Computed values

We ran r2SCAN+U on LiFeSiO4 (Pc) and found that its volume is 11.9 A^3/atom. When Mn3Rh3Ir2 (Cmmm) is calculated with r2SCAN, the volume is 13.7 A^3/atom. When Ag₃GeLi₄ (Pmmn, no. 59) is calculated with r2SCAN, the volume is 15.5 A^3/atom. We ran r2SCAN on CoLuRuSn (F4̄3m, no. 216) and found that its volume is 16.6 A^3/atom. We ran r2SCAN on As₂Fe₄La (P4₂/mnm, no. 136) and found that its volume is 16.3 A^3/atom. When CaFe2O4-type NaO₄Ru₂ is calculated with r2SCAN, the volume is 10.6 A^3/atom. We ran r2SCAN on CdZrF6 (R-3) and found that its volume is 16.9 A^3/atom. When B₄Er₃Ir₁₁ (P6/mmm, no. 191) is calculated with PBE, the volume is 14.8 A^3/atom. We ran r2SCAN+U+rVV10 on LiVCl3 (P-31m) and found that its volume is 19.7 A^3/atom. We ran r2SCAN on F₆IrPtRb (Pmmm, no. 47) and found that its volume is 16.8 A^3/atom. We ran r2SCAN on Co₄FeMnTi₂ (P4/mmm, no. 123) and found that its volume is 12.5 A^3/atom. When Li5MgSnBi (R3m) is calculated with PBE, the volume is 19.4 A^3/atom.